Computed values

amorphous In-Ga-Zn-O (In:Ga:Zn = 4:2:3), O atom (bonded to 1 In, 1 Ga and 1 Zn; 3.36 Å from the defect) at interstitial H (charge -1; as a hydroxyl; nearest metals Zn at 2.7 Å, Ga at 2.7 Å, Zn at 2.7 Å, In at 2.8 Å and In at 3.0 Å) by HSE06 on r2SCAN geometries (remark: such values missed their lab check; a learned potential made the glass; metals trap two of the electrons, and in HSE06 such forms are almost never as stable as charge +1; includes a lasting rearrangement of the glass) → C_Q (e²qQ/h) of ¹⁷O 4.42 MHz
hafnon (hafnium silicate), Si-site P, net spin 1 μB at charge -2 and 0 μB at charge -3 by HSE06 (remark: one charge is never the lowest (negative U); it has rearranged away from the named sites) → total mass-weighted distortion ΔQ (-2/-3) 9.20 amu^½ Å, peak atomic displacement for the -2/-3 charge-state pair 1.08 Å
α-aluminum oxide, Rh at an interstitial site, charge -1, atom: Rh with 5 O at 2.00 to 2.56 Å and 4 Al at 2.17 to 2.59 Å, part of the defect by PBEsol ΔSCF on r2SCAN geometries (remark: such values missed their lab check, which had only other elements) → Rh 3d core-level shift with respect to Rh_Al in the 0 charge state -4.60 eV
formation of SiH3SiH2* and HBr* from Si2H6* and Br* on Si-terminated MoSi2(10-11) (hexagonal phase) by harmonic transition-state theory on RPBE//rev-vdW-DF2 (remark: the surface itself rearranges) → log10 of the forward reaction rate per site in s⁻¹ at unit coverages and 200 °C -5.7, log10 of the forward reaction rate per site in s⁻¹ at unit coverages and 300 °C -2.6, log10 of the forward reaction rate per site in s⁻¹ at unit coverages and 400 °C -0.4
CF3⁻ formation from gaseous OCH2CF3 by electron-induced dipolar dissociation with loss of HCHO⁺, parent molecule: 2,2,2-trifluoroethoxyl radical by r2SCAN-D4//ωB97X-D3(BJ) (remark: not checked against measurements) → thermochemical threshold E_th(0 K) 9.95 eV
low-density amorphous InGaZnO4 (5.24 g/cm³), O atom (bonded to 2 In and 1 Zn; to 3 In and 1 Zn without the defect; 2.98 Å from the defect) at interstitial H (charge -1; as a hydroxyl; nearest metals Zn at 2.5 Å, Ga at 2.5 Å, In at 2.6 Å, In at 2.7 Å and Zn at 3.0 Å) by r²SCAN (remark: such values missed their lab check; a learned potential made the glass; metals trap two of the electrons, and in HSE06 such forms are almost never as stable as charge +1; includes a lasting rearrangement of the glass) → C_Q (e²qQ/h) of ¹⁷O 3.62 MHz, EFG tensor asymmetry 0.32
isolated K⁰–Ru⁰ atom pair, lowest electronic state found, classical scattering by the repulsive part of the potential, by centre-of-mass energy by scalar-relativistic CCSD(T) (remark: not checked against measurements; less sure, as one determinant describes the pair poorly) → diffusion cross section at 100 eV 3.89 Å², diffusion cross section at 300 eV 2.41 Å², diffusion cross section at 1000 eV 1.30 Å², diffusion cross section at 3000 eV 0.639 Å²
loss of one I atom from adsorbed SiI2OCH(CH3)2 to the surface, forming SiIOCH(CH3)2* and I*, on Si-terminated TiSi2 (C54) (111) by RPBE//rev-vdW-DF2 (remark: the top lies below the separated reactants or products) → forward barrier E_a,fwd, referenced to the adsorbed reactant -0.06 eV
the gas-phase reaction AsH2Et → AsH2 + Et by ωB97M(2)//PBE0-D3(BJ) → ΔH_diss(298 K) of the bond 261.4 kJ/mol
Cu (Fm-3m), free-standing 1.07 nm thick (100) film, 6 atomic layers, with 7.8 F atoms/nm² adsorbed in an ordered layer on the top face by r²SCAN → adsorbate height h_F measured from the film's topmost atom 1.40 Å, closest contact distance from adsorbed fluorine to any copper atom 1.94 Å
zinc-blende aluminum phosphide, Al-site Y, neutral by HSE06 (partly with r2SCAN force constants) + T-matrix (remark: not checked against measurements; from a small supercell, whose images affect the defect strongly) → resonance frequency for phonon scattering 2.0 THz
the gas-phase dissociative electron attachment e⁻ + GeBr3I → GeBr2I + Br⁻ by B2GP-PLYP-D3(BJ)//ωB97X-D3(BJ) (remark: not checked against measurements) → thermochemical threshold E_th(0 K) -0.22 eV
cubic Sc2O3 (Ia-3), vacancy of Sc next to interstitial H, charge -2, on the Sc site with 6 O at 2.08 to 2.16 Å, atom: O with 3 Sc at 1.97 to 2.06 Å, 2.4 Å from the defect by HSE06 ΔSCF on r2SCAN geometries (remark: such values missed their lab check) → E_B(O 1s) − E_B(O 1s, perfect crystal) -1.27 eV
Si0.5Ge0.5(100)-(2×1), one H on each dimer atom, with 6.5 H nm⁻² subsequently substituted by Cl, 1.23 nm² cell by r2SCAN+rVV10 (remark: one random arrangement of the alloy; this method missed its lab check on level shifts) → shift of the vacuum level from the unmodified surface, relative to the potential deep in the slab 1.35 eV
α-cristobalite SiO2(101) with 4.9 single silanols per nm², Si atom (in C6H15O3Si; bonded to 3 O, and to O of the surface) of the adsorbed product of the step O-H* + Si(OEt)4 → O-Si(OEt)3* + EtOH, coverage 0.61 per nm² by PBEsol ΔSCF on r2SCAN+rVV10 geometries (remark: not checked against measurements; the product may have lower forms) → core-level Si 2p3/2 binding-energy shift (relative to Si bonded to 4 O in gaseous Si(OEt)4) 0.72 eV
tetragonal P42/nmc phase of Hf0.5Zr0.5O2 with Al on 6.25% of the cation sublattice, 1.56% of O sites vacant for charge compensation and a further 1.56% vacant without compensation, stress-free, one quasi-random Hf15Zr15Al2O62 cell by PBEsol (remark: the same calculation in r2SCAN+rVV10 missed its lab check; the cell is held, and may deform if free; linear only in small fields; functionals disagree widely; the atoms moved further after the cell was relaxed, which leaves some stress) → mean strain-clamped static permittivity, electronic plus ionic 70.2, smallest principal component of the clamped static dielectric tensor 20.4, middle eigenvalue of the static dielectric tensor at fixed strain 75.8, largest principal static dielectric constant at fixed strain 114.4